When electrons in MgCdGe2As4 (space group I-4) is calculated with r2SCAN with spin–orbit coupling, the absolute Seebeck coefficient S(T = 600 K) at doping level N = 1e+18 cm⁻³ is -259 μV/K, the absolute Seebeck coefficient S(T = 600 K) at doping level N = 1e+19 cm⁻³ is -111 μV/K and the absolute Seebeck coefficient S(T = 600 K) at doping level N = 1e+20 cm⁻³ is -110 μV/K.
When double perovskite IrMgGd₂O₆ is calculated with r2SCAN (remark: without LO-TO splitting), the highest optical phonon frequency at Γ is 684 cm⁻¹.
We ran r2SCAN+U on rhombohedral Ba₂MnB₂O₆ (space group R-3m) (calculated at 300 K) and found that its ω at 50% κph accumulation is 93 cm⁻¹ and its ω at 90% κph accumulation is 252 cm⁻¹.
When cubic magnesium nitrate (space group Pa-3) is calculated with r2SCAN, the upper limit of the phonon spectrum is 1515 cm⁻¹, the frequency of the highest longitudinal optical (LO) mode at the Γ point is 1511 cm⁻¹, the centroid of the phonon DOS is 580 cm⁻¹, the Debye temperature from the mean phonon frequency is 1113 K, the maximum phonon gap width Δω_max is 361 cm⁻¹ and the zero-point vibrational energy is 107.9 meV/atom.
We ran r2SCAN+U on CaVP4O12 (space group C2/c) and found that its specific isochoric heat capacity cv at T = 298 K is 0.698 J g⁻¹ K⁻¹.
When trigonal W₃Te₂Se₂S₂ (space group P3m1) is calculated with r2SCAN+rVV10 (remark: has imaginary modes; without LO-TO splitting), the highest optical phonon frequency at Γ is 412 cm⁻¹.
We ran r2SCAN on tetragonal Sn₂CdMgAs₄ (space group I-4) and found that its (∂Eg/∂T)_V at 300 K is -0.24 meV/K, its constant-volume zero-point band-gap renormalisation is -28 meV and its fixed-lattice el-ph ΔEg(300 K) including ZPR is -85 meV.
We ran r2SCAN and r2SCAN+rVV10 on BOF (space group Cm) and found that its maximum Pockels coefficient r_max is 1.90 pm/V, its (n³r)_max is 6.31 pm/V and its largest n³r divided by the dielectric constant along the field is 1.49 pm/V.
We ran r2SCAN on Ca2PF (space group Pmmn) and found that its root-mean-square displacement of Ca along one axis at 298 K is 0.092 Å, its root-mean-square displacement of P along one axis at 298 K is 0.090 Å and its root-mean-square displacement of F along one axis at 298 K is 0.105 Å.
When hexagonal Ni₃La₇ (space group P6₃mc) is calculated with r2SCAN, the 298 K rms displacement ⟨u_c²⟩^(1/2) of lanthanum atoms is 0.142 Å, the rms displacement of La perpendicular to c at 298 K is 0.151 Å, the 298 K rms displacement ⟨u_c²⟩^(1/2) of nickel atoms is 0.168 Å and the rms displacement of Ni perpendicular to c at 298 K is 0.152 Å.
When ilmenite-type sodium bismuthate (calculated at 300 K) is calculated with r2SCAN, the median mean free path of heat-carrying phonons is 33 nm, the median vg (heat carriers) is 2.4 km/s and the median τ of heat-carrying phonons is 14 ps.
When CuInTeS (space group I212121) (at 300 K) is calculated with r2SCAN+rVV10, the phononic part of the thermal conductivity for heat flow along the crystallographic a axis is 6.0 W m-1 K-1, the b-axis lattice thermal conductivity is 5.7 W m-1 K-1 and the κL along c is 4.5 W m-1 K-1.
We ran r2SCAN on Ba(SCN)Cl (space group P21/m) and found that its root-mean-square displacement of Ba along one axis at 0 K is 0.043 Å, its root-mean-square displacement of C along one axis at 0 K is 0.068 Å, its root-mean-square displacement of N along one axis at 0 K is 0.077 Å, its root-mean-square displacement of S along one axis at 0 K is 0.065 Å and its root-mean-square displacement of Cl along one axis at 0 K is 0.062 Å.
We ran r2SCAN+rVV10 on orthorhombic MnGdCsSe₃ (space group Cmcm) and found that its average self-force constant of Cs is 27 N/m, its average self-force constant of Gd is 120 N/m, its average self-force constant of Mn is 113 N/m and its average self-force constant of Se is 95 N/m.
When CoSbS (space group Pbca) is calculated with r2SCAN, the u_rms(Co) along a at 298 K is 0.059 Å, the rms displacement of Co along the b axis at 298 K is 0.060 Å, the 298 K rms displacement ⟨u_c²⟩^(1/2) of cobalt atoms is 0.060 Å, the u_rms(Sb) along a at 298 K is 0.061 Å, the rms displacement of Sb along the b axis at 298 K is 0.061 Å and the 298 K rms displacement ⟨u_c²⟩^(1/2) of antimony atoms is 0.063 Å.
We ran r2SCAN+rVV10 and r2SCAN on tetragonal WCu₂Te₄ (space group I-42m) and found that its highest thickness-shear piezoelectric coupling K² is 0.4 %, its highest e31,f under substrate clamping is 0.08 C m⁻² and its max. energy harvesting FoM is 0.07 GPa.